Computed values

crystal & space group & case & theory & remark & result \\
\hline
vanadium tungsten silicide (VWSi$_4$) & #123 & - & r²SCAN & - & lattice constant a 3.168 Å; lattice constant c 7.774 Å; density 7.388 g/cm³; mean distance to the nearest neighbour 2.539 Å; shortest distance between two atoms 2.481 Å \\
potassium sodium phosphide (KNa$_2$P) & #59 & - & r²SCAN & - & lattice constant a 4.924 Å; lattice constant b 6.468 Å; lattice constant c 7.026 Å \\
copper nickel oxide (Cu$_2$NiO$_3$) & #59 & - & r²SCAN & not the ground state & lattice constant a 3.988 Å; lattice constant b 9.348 Å; lattice constant c 3.150 Å; density 6.611 g/cm³; mean distance to the nearest neighbour 1.934 Å; shortest distance between two atoms 1.900 Å \\
β-NiC$_2$O$_4$ & - & substitutional Pt impurity at the Ni site, 1 out of 4 & r²SCAN & not the ground state & lattice constant a 5.215 Å; lattice constant b 5.816 Å; lattice constant c 5.910 Å; change in volume per atom 14.96 % \\
ScAgZn$_2$ intermetallic & #216 & substitutional Mg impurity at the Ag site, 1 out of 8 & r²SCAN & - & lattice constant a 6.436 Å; mean distance from the doped site to its 8 nearest neighbours 2.829 Å; change in volume per atom 0.520 % \\
barium tantalum titanium oxide (Ba$_3$Ta$_2$TiO$_9$) & #164 & - & r²SCAN & - & lattice constant a 5.757 Å; lattice constant c 7.055 Å; density 7.920 g/cm³; mean distance to the nearest neighbour 2.188 Å; mean distance from Ta to its 6 nearest neighbours 2.030 Å \\
Ga$_3$AlN$_3$As & #8 & - & r²SCAN & - & lattice constant a 22.71 Å; lattice constant b 3.368 Å; lattice constant c 5.805 Å \\
Ag2Bi2O2SSe & P4mm & Sn substituting for Bi (site 2 of 2), 1 in 8 & r2SCAN+D3(BJ) & - & lattice constant a 3.934 Å; lattice constant c 9.306 Å; mean distance from the doped site to its 4 nearest neighbours 2.251 Å; change in volume per atom -0.564 % \\
BaSi2 & P4332 & N substituting for Si, 3.12% N & r²SCAN & - & lattice constant a 6.702 Å; mean distance from the doped site to its 3 nearest neighbours 2.001 Å; change in volume per atom -1.698 % \\
Nb3Co & Pm-3n & Rh substituting for Co, 1 in 8 & r²SCAN & - & lattice constant a 5.070 Å; mean distance from the doped site to its 12 nearest neighbours 2.862 Å; change in volume per atom 0.713 % \\
manganese germanide (Mn$_3$Ge) & #139 & substitutional Fe impurity at the Mn site (site 1 of 2), 1 out of 24 & GGA-PBEsol & - & lattice constant a 3.663 Å; lattice constant c 6.995 Å; mean distance from the doped site to its 12 nearest neighbours 2.542 Å; change in volume per atom -0.337 % \\
copper zirconium sulfide (Cu$_2$ZrS$_3$) & - & substitutional I impurity at the S site (next to 2 Cu and 2 Zr) in a sheet, 1 out of 18 & r²SCAN & - & lattice constant a 3.648 Å; lattice constant b 11.05 Å; height between the outermost atoms 3.555 Å; mean distance from the doped site to its 4 nearest neighbours 2.861 Å; change in area per atom 0.404 % \\